Simulation summary

alpha-Al2O3, complex of Al-site Ge and an O-site vacancy, charge 0, spin 1/2, about C1 symmetry, nucleus: O with 3 Al at 1.81 to 1.92 Å, 2.31 Å from the atom with the most spin | HSE06 | ¹⁷O A-tensor eigenvalue of smallest magnitude -26.4 MHz | principal component of A(¹⁷O) with the second-largest magnitude -26.6 MHz | oxygen-17 hyperfine interaction tensor eigenvalue farthest from zero -45.6 MHz | core-polarization contribution to the ¹⁷O isotropic hyperfine coupling constant 4.54 MHz
polar orthorhombic HfO2 (Pca21, #29), O-site N, charge 0, spin 1/2, on the O site with 3 Hf at a mean 2.10 Å, about C1 symmetry, nucleus: O with 3 Hf at 2.04 to 2.16 Å, 2.67 Å from the atom with the most spin | HSE06 (remark: the electron may be partly the host's own) | ¹⁷O A-tensor eigenvalue of smallest magnitude -7.42 MHz | principal component of A(¹⁷O) with the second-largest magnitude -7.48 MHz | oxygen-17 hyperfine interaction tensor eigenvalue farthest from zero -29.3 MHz | core-polarization contribution to the ¹⁷O isotropic hyperfine coupling constant 5.87 MHz
quartz (O2Si) (P3221, #154), complex of O-site C and an interstitial Cu atom, charge 0, spin 1/2, about C1 symmetry, nucleus: O with 2 Si at 1.61 to 1.63 Å, 2.79 Å from the atom with the most spin | HSE06 | ¹⁷O A-tensor eigenvalue of smallest magnitude -0.37 MHz | principal component of A(¹⁷O) with the second-largest magnitude -0.39 MHz | oxygen-17 hyperfine interaction tensor eigenvalue farthest from zero -10.1 MHz | core-polarization contribution to the ¹⁷O isotropic hyperfine coupling constant 2.39 MHz
HfZrO4 (Pc), interstitial H next to interstitial O, polar orthorhombic phase, Hf and Zr in alternate (001) planes, charge 0, spin 1/2, about C1 symmetry, nucleus: O with 1 H at 0.99 Å, 1 Hf at 2.14 Å and 2 Zr at 2.22 to 2.39 Å, part of the defect, 2.3 Å from the atom with the most spin | HSE06 (remark: this charge is never the stable one) | ¹⁷O A-tensor eigenvalue of smallest magnitude -7.08 MHz | principal component of A(¹⁷O) with the second-largest magnitude -7.44 MHz | oxygen-17 hyperfine interaction tensor eigenvalue farthest from zero -16.2 MHz | core-polarization contribution to the ¹⁷O isotropic hyperfine coupling constant 2.12 MHz
baddeleyite (O2Zr), Zr-site Ge, charge -1, spin 1/2, about C1 symmetry, nucleus: O with 3 Zr at 2.10 to 2.20 Å, 2.47 Å from the atom with the most spin | HSE06 (remark: this charge is never the stable one) | ¹⁷O A-tensor eigenvalue of smallest magnitude -26.3 MHz | principal component of A(¹⁷O) with the second-largest magnitude -26.4 MHz | oxygen-17 hyperfine interaction tensor eigenvalue farthest from zero -49.3 MHz | core-polarization contribution to the ¹⁷O isotropic hyperfine coupling constant 5.77 MHz
beta-Ga2O3 (C2/m), Mg on Ga's site, charge 0, spin 1/2, on the Ga site with 6 O at a mean 2.00 Å, about C1 symmetry, nucleus: O with 3 Ga at 1.84 to 1.96 Å, 3.05 Å from the atom with the most spin | HSE06 | ¹⁷O A-tensor eigenvalue of smallest magnitude 0.05 MHz | principal component of A(¹⁷O) with the second-largest magnitude 0.16 MHz | oxygen-17 hyperfine interaction tensor eigenvalue farthest from zero -11.6 MHz | core-polarization contribution to the ¹⁷O isotropic hyperfine coupling constant 3.05 MHz
InGaZnO4 (P2/m), Mg on Zn's site next to a vacancy of Zn, Ga and Zn ordered in rows, charge -1, spin 1/2, about C1 symmetry, nucleus: O with 3 In at 2.09 to 2.10 Å, 3.08 Å from the atom with the most spin | HSE06 (remark: this charge is never the stable one) | ¹⁷O A-tensor eigenvalue of smallest magnitude -2.54 MHz | principal component of A(¹⁷O) with the second-largest magnitude -2.76 MHz | oxygen-17 hyperfine interaction tensor eigenvalue farthest from zero -19.9 MHz | core-polarization contribution to the ¹⁷O isotropic hyperfine coupling constant 4.68 MHz
rutile TiO2 (P42/mnm), Al on Ti's site, charge 0, spin 1/2, about C1 symmetry, nucleus: O with 2 Ti at 1.89 to 1.98 Å and 1 Al at 1.94 Å, 2.69 Å from the atom with the most spin | HSE06 | ¹⁷O A-tensor eigenvalue of smallest magnitude -1.34 MHz | principal component of A(¹⁷O) with the second-largest magnitude -1.58 MHz | oxygen-17 hyperfine interaction tensor eigenvalue farthest from zero -15.4 MHz | core-polarization contribution to the ¹⁷O isotropic hyperfine coupling constant 3.74 MHz